Q: What does MACE-MPA-0 (machine-learned potential) give for Mo6CuPt (Pm-3)?
A: The S-wave velocity of the polycrystalline material is 2.698 km s⁻¹ and the Θ_D (elastic) is 363.8 K.

Q: What does PET-OMAD-S (machine-learned potential) give for Mg2Cd4Se3S2Te (Cm)?
A: The S-wave velocity of the polycrystalline material is 1.754 km s⁻¹ and the Θ_D (elastic) is 195.5 K.

Task: estimate the PET-OMat-S (machine-learned potential) result for Zr5Te3S (Cm).
Answer: S-wave velocity of the polycrystalline material 2.463 km s⁻¹ and Θ_D (elastic) 282.0 K

Q: What does PET-OMAD-S (machine-learned potential) give for Sc8Pt4Cu2ZnCd (P2/m)?
A: The S-wave velocity of the polycrystalline material is 2.321 km s⁻¹ and the Θ_D (elastic) is 298.7 K.

Q: What does EAM (force field) give for Ta5TiFe2 (P-4m2)?
A: The S-wave velocity of the polycrystalline material is 1.934 km s⁻¹ and the Θ_D (elastic) is 254.3 K.

Q: What does DFT (PBEsol) give for Ag3PdZn2Si4 (C2)?
A: The S-wave velocity of the polycrystalline material is 2.156 km s⁻¹ and the Θ_D (elastic) is 281.4 K.

Q: What does SevenNet-l3i5 (machine-learned potential) give for Fe2Pd3Pt3 (Fmmm) (remark: not the ground state)?
A: The S-wave velocity of the polycrystalline material is 2.456 km s⁻¹ and the Θ_D (elastic) is 333.6 K.

Q: What does DFT (r2SCAN) give for In2GeTe6 (C2/c)?
A: The S-wave velocity of the polycrystalline material is 1.156 km s⁻¹ and the Θ_D (elastic) is 111.2 K.

Task: estimate the MACE-MPA-0 (machine-learned potential) result for Ba2Au4SiGeS4Se4 (P2).
Answer: S-wave velocity of the polycrystalline material 0.921 km s⁻¹ and Θ_D (elastic) 101.9 K

Q: What does MACE-MPA-0 (machine-learned potential) give for MgCd2Zn3S6 (P31m)?
A: The S-wave velocity of the polycrystalline material is 2.412 km s⁻¹ and the Θ_D (elastic) is 284.7 K.

Task: estimate the BEEF-vdW result for BaSrTl4S4 (P2/m).
Answer: S-wave velocity of the polycrystalline material 1.277 km s⁻¹ and Θ_D (elastic) 130.0 K

Q: What does PET-OMAD-S (machine-learned potential) give for Pd6In5Sn3 (Cm)?
A: The S-wave velocity of the polycrystalline material is 1.347 km s⁻¹ and the Θ_D (elastic) is 166.0 K.